r2SCAN gives Al₈La₃Sr (No. 160) an absorption of a small sphere in water (400 to 700 nm) of 14 μm²/μm³ and an absorption of a small sphere in water (700 to 1350 nm) of 4.1 μm²/μm³.